Simulation summary

According to PBE+D4, In2B5P2Sb5 (space group Cm) has a V/N of 18.9 Å^3/atom.

At the HSE06@PBE level, Zn3S2Se (space group C222) (+1.2% uniaxial strain along [010]) shows a calculated bandgap energy of 1.91 eV.

At the r2SCAN meta-GGA level, In2GaN2Sb (space group Imm2) shows a lowest zone-center optical phonon frequency (negative if imaginary) of 71.29 cm⁻¹.

At the r2SCAN meta-GGA level, a 2D slab of TiSe2 (remark: without LO-TO splitting) shows a top zone-centre optical mode of 309 cm⁻¹.